Computed values

| crystal | space group | method | result |
|---|---|---|---|
| TlCu(SO4)(OH) | P21/m, monoclinic | r2SCAN+U+rVV10 | Curie temperature 0.77 K; mean-field ordering temperature 8.0 K; Curie–Weiss θ 8.0 K; energy span of the magnon dispersion 10 meV |
| EuNiAtO6 | P312, trigonal | r2SCAN+U | net spin moment 0.89 μB per atom |
| Ca2Pt2Sn | C2/c, monoclinic | r2SCAN | nearest-neighbour spacing d(Pt–Pt) 2.65 Å; first-neighbor distance r(Pt–Sn) 2.70 Å; first-neighbor distance r(Ca–Pt) 3.04 Å |
| ScPt4Al3 | R-3m | r2SCAN | bare Drude plasma energy 5.43 eV; lowest principal unscreened plasma frequency 4.71 eV; lowest plasmon excitation energy 19.73 eV; plasmonic figure of merit −ε′/ε″ at 633 nm 0.64; solar-weighted absorptance of an optically thick sample 35 %; visible light transmittance of a 10 nm film 29 % |
| Sc6IrCu2 | Immm | r2SCAN | ε′(633 nm) -1.3; optical dielectric constant (imaginary part, 633 nm) 21 |
| NbNiPt5 | P4/mmm | r2SCAN | optical absorption per unit volume of a small spherical particle in water between 400 and 700 nm 6.7 μm²/μm³; optical absorption per unit volume of a small spherical particle in water between 700 and 1350 nm 3.8 μm²/μm³ |
| AuVO4 | Cc, monoclinic | r2SCAN+rVV10 | main component Vzz of the EFG tensor at V 6.12 ×10²¹ V/m²; asymmetry parameter of the electric field gradient at V 0.42; absolute value of the nuclear quadrupole coupling constant of vanadium 7.70 MHz; highest V NQR frequency 1.62 MHz |
| sodium phosphate dibasic | P21/c, monoclinic | r2SCAN | electron effective mass mn* (density of states) 0.51 m₀; electron effective density of states (Nc) at 300 K 9e+18 cm^-3; energy separation to the next conduction band 1.32 eV; effective mass (holes) 16 m₀; hole density-of-states effective mass 13 m₀; VB effective density of states at 300 K 1.2e+21 cm^-3 |
| Nb3NiAl3Ge2 | P-62m, hexagonal | r2SCAN | main component Vzz of the EFG tensor at Nb -0.90 ×10²¹ V/m²; asymmetry parameter of the electric field gradient at Nb 0.27; absolute value of the nuclear quadrupole coupling constant of niobium 7.00 MHz; highest Nb NQR frequency 1.16 MHz; main component Vzz of the EFG tensor at Ni -0.39 ×10²¹ V/m²; asymmetry parameter of the electric field gradient at Ni 0.00 |
| C17H22O5S | P1, triclinic | r2SCAN+rVV10 | electron effective mass me* at 5° from c 22 m₀ |
| Na3PbIn3I8 | R-3m, rhombohedral | r2SCAN+rVV10 | number of electrons in occupied 5p states per I atom 5.4; band center ε_5p − E_VBM of occupied I states -2.24 eV |
| Ta2V4Ge3N3 | C2/c | r2SCAN | Ta 5d partial density of states at the Fermi level per eV per Ta atom 0.63; V 3d partial density of states at the Fermi level per eV per V atom 0.97; Ge 4s partial density of states at the Fermi level per eV per Ge atom 0.021; Ge 4p partial density of states at the Fermi level per eV per Ge atom 0.18; N 2p partial density of states at the Fermi level per eV per N atom 0.077 |